DFT results

DFT-r2SCAN run on indium mononitride, Mn_{i} defect finished: shortest Mn–N separation, defect charge +3 = 1.93 Å, shortest Mn–N separation, defect charge +2 = 2.06 Å